Formula	Symmetry	Method	Elastic stiffness coefficient c13 [GPa]	Elastic stiffness coefficient c33 [GPa]	Elastic stiffness coefficient c44 [GPa]	ν_VRH	Longitudinal sound velocity vl (polycrystalline) [km s⁻¹]	Polycrystalline shear wave velocity [km s⁻¹]
TiNbZn2	P4/mmm, No. 123	DFT-HSE06	102.8	189.5	121.0	0.279	5.615	3.111